{"compound": "VAu₃", "space_group": "P4/mmm", "method": "DFT (r2SCAN)", "orbital-resolved DOS at EF for V 3d (eV⁻¹ per V atom)": 0.77, "orbital-resolved DOS at EF for Au 5d (eV⁻¹ per Au atom)": 0.086}
{"compound": "ordered TlBr₀.₂Cl₀.₈", "space_group": "R3̄m", "method": "r²SCAN + spin-orbit coupling", "VB spin splitting [meV]": 0.00, "valence-band linear Rashba/Dresselhaus spin-splitting coefficient [eV Å]": 0.00, "spin splitting of the conduction band [meV]": 0.00, "spin-splitting coefficient α for conduction electrons [eV Å]": 0.00}
{"compound": "Sr₂Al₃Ge", "space_group": "Pmm2", "method": "DFT (r2SCAN)", "elastic tensor component C44 [GPa]": 30.0, "elastic tensor component C55 [GPa]": 49.5, "elastic tensor component C66 [GPa]": 30.2}
{"compound": "BaNi₂Ga₂", "space_group": "Fddd", "method": "DFT (r2SCAN)", "barium 5p occupation number per atom": 5.9, "band center ε_5p − EF of occupied Ba states [eV]": -13.55, "nickel 3d occupation number per atom": 8.9, "band center ε_3d − EF of occupied Ni states [eV]": -1.87, "gallium 4s occupation number per atom": 1.5, "band center ε_4s − EF of occupied Ga states [eV]": -6.42}